Calculated properties

* monoclinic HfO2 (P21/c), F on O's site next to La on Hf's site, charge +1, spin 1/2, on the O site with 3 Hf at a mean 2.08 Å, about C1 symmetry, nucleus: La with 6 O at 2.28 to 2.43 Å and 1 F at 2.32 Å, part of the defect, 2.35 Å from the atom with the most spin: PBEsol on HSE06 geometries (remark: the isotropic part lacks core polarization) A_iso(¹³⁹La) 90.1 MHz, anisotropic ¹³⁹La hyperfine coupling constant b (A∥ = a + 2b) 47.3 MHz
* amorphous indium-zinc oxide (1:2 In:Zn), 11 O atoms (those within 4 Å of the defect) at interstitial H (charge -1; as H on metal; nearest metals In at 1.9 Å, In at 2.0 Å, Zn at 2.8 Å, In at 2.9 Å and Zn at 3.1 Å): r2SCAN (remark: not checked against measurements; a learned potential made the glass; usually not the lowest form at this charge; without the cell's charged background, about 0.2 eV higher per unit of positive charge) mean O 1s binding energy shift in the initial-state approximation, relative to the same atoms without the defect -0.16 eV
* gas-phase protolysis Ni(acac)2 + HN(CH3)2 → Ni(N(CH3)2)(acac) + Hacac, Hacac: acetylacetone (enol), acac: acetylacetonate: collision-limit rate theory on ωB97M-V//ωB97X-D3(BJ) (remark: this method missed its lab check on rates; no saddle was found, and the real rate may be far lower; a ground state's spin is unsure) base-10 logarithm of an upper bound on the probability of reaction per collision (100 °C, high-pressure limit) -15.6, base-10 logarithm of an upper bound on the probability of reaction per collision (200 °C, high-pressure limit) -12.1, base-10 logarithm of an upper bound on the probability of reaction per collision (300 °C, high-pressure limit) -9.9, base-10 logarithm of an upper bound on the probability of reaction per collision (400 °C, high-pressure limit) -8.3
* interstitial H atom in the vicinity of the a-HfO2/a-SiO2 interface, 1.8 Å from interface 1 in a-HfO2, bonded to 1 O for q = +1 and to 2 Hf for q = -1: TASK (remark: one site in one model; a metastable level in HSE06; the H stays a proton, with its electrons on the stack's own atoms; not converged with the cell's size; the same calculation in HSE06 missed its lab check) trap energy E_T − E_V for the 0/-1 transition, with respect to the a-HfO2 valence band 2.25 eV